First-principles data

PdGe₂ (Pa3̄, #205) by r2SCAN -> net spin moment 0.00 μ_B/atom
Sr₂PbMoO₆ (R3, #146) by r2SCAN -> net spin moment 0.00 μ_B/atom